First-principles data

At the HSE06 level, Ga2Cr(BO3)3 (C2/c) shows an energy of formation of -2.30 eV per atom.
According to revTPSS, In8Ge7O24(CO4) (Cm) has an energy of formation of -1.57 eV per atom.
At the r²SCAN level, K3SrCaY3Mn4O16 (P21/m) shows an energy of formation of -2.69 eV per atom.
At the r²SCAN level, KAgY2F8 (P21/m) shows an energy of formation of -3.71 eV per atom.
At the r²SCANh level, Sr7PtSn8O24 (P4/mmm) shows an energy of formation of -2.29 eV per atom.
According to r²SCAN, Na2PbS2 (P-3) has an energy of formation of -1.02 eV per atom.
At the HSE06 level, Sr3TeO6 (P21/c) shows an energy of formation of -2.37 eV per atom.
At the r²SCAN level, PbZn6In8Se20 (I-4) shows an energy of formation of -0.70 eV per atom.
According to rev-vdW-DF2, Nb2Au (P4/nmm) has an energy of formation of -0.12 eV per atom.
At the r²SCAN level, MnFeSi (P-62m) shows an energy of formation of -0.34 eV per atom.
At the r²SCAN level, Zr2Al3C4 (P63/mmc) shows an energy of formation of -0.61 eV per atom.
At the r²SCANh level, BeSiAs2 (Pna21) shows an energy of formation of -0.30 eV per atom.